DFT results

crystal & symmetry & functional & calculated E$_{gap}$ [eV] \\
\hline
CmCl$_{3}$ & P6$_{3}$/m & HSE06 hybrid DFT & 5.44 \\
AgBr$_{3}$ & R$\bar{3}$m & LAK & 0.81 \\